Computed values

## SrCa2AlO in P4/mmm, tetragonal
DFT (r2SCAN) results
C_abs/V of a small sphere in water (400–700 nm): 18 μm²/μm³
C_abs/V of a small sphere in water (700–1350 nm): 13 μm²/μm³

## MoPt2Ge2Si in Pmc21, orthorhombic
DFT (r2SCAN) results
C_abs/V of a small sphere in water (400–700 nm): 9.0 μm²/μm³
C_abs/V of a small sphere in water (700–1350 nm): 3.7 μm²/μm³

## NiTiSnSe3 in P21/m, monoclinic
r2SCAN+rVV10 results
C_abs/V of a small sphere in water (400–700 nm): 11 μm²/μm³
C_abs/V of a small sphere in water (700–1350 nm): 4.2 μm²/μm³

## NiRh4Zn5 in P4/mmm, tetragonal
DFT (r2SCAN) results
C_abs/V of a small sphere in water (400–700 nm): 20 μm²/μm³
C_abs/V of a small sphere in water (700–1350 nm): 6.7 μm²/μm³

## Mg2PtGa8 in P4/mmm
DFT (r2SCAN) results
C_abs/V of a small sphere in water (400–700 nm): 7.1 μm²/μm³
C_abs/V of a small sphere in water (700–1350 nm): 2.0 μm²/μm³

## Mg4Pd3 in R-3, rhombohedral
DFT (r2SCAN) results
C_abs/V of a small sphere in water (400–700 nm): 32 μm²/μm³
C_abs/V of a small sphere in water (700–1350 nm): 1.5 μm²/μm³

## ordered Ta0.5Nb0.5Pd2 in Pmmm, orthorhombic
DFT (r2SCAN) results
C_abs/V of a small sphere in water (400–700 nm): 11 μm²/μm³
C_abs/V of a small sphere in water (700–1350 nm): 4.9 μm²/μm³

## SrMgRh in I4/mmm, tetragonal
DFT (r2SCAN) results
C_abs/V of a small sphere in water (400–700 nm): 26 μm²/μm³
C_abs/V of a small sphere in water (700–1350 nm): 7.4 μm²/μm³

## BaNiSb2 in Fmm2, orthorhombic
r2SCAN+rVV10 results
C_abs/V of a small sphere in water (400–700 nm): 21 μm²/μm³
C_abs/V of a small sphere in water (700–1350 nm): 5.2 μm²/μm³

## Sc6Ru5In in Immm
DFT (r2SCAN) results
C_abs/V of a small sphere in water (400–700 nm): 15 μm²/μm³
C_abs/V of a small sphere in water (700–1350 nm): 6.4 μm²/μm³

## Ca2MgAl3 in R-3m, rhombohedral
DFT (r2SCAN) results
C_abs/V of a small sphere in water (400–700 nm): 19 μm²/μm³
C_abs/V of a small sphere in water (700–1350 nm): 4.9 μm²/μm³

## Mg4Cu in I4/m
DFT (r2SCAN) results
C_abs/V of a small sphere in water (400–700 nm): 6.0 μm²/μm³
C_abs/V of a small sphere in water (700–1350 nm): 1.8 μm²/μm³